First-principles data

HSE06+D3(BJ) run on MgSiO3 (Pmma) (remark: doubtful: it includes the strain energy of another functional's geometry) finished: energy per atom referenced to the Cmcm structure = -68.30 meV/atom
RPA@r2SCAN run on ZrSi (Pm-3m) finished: energy per atom referenced to the Cmcm structure = 623.9 meV/atom
r2SCAN run on magnesium molybdate (C2/c, No. 15) (remark: doubtful: it includes the strain energy of another functional's geometry) finished: energy per atom referenced to the Cmcm structure = 31.87 meV/atom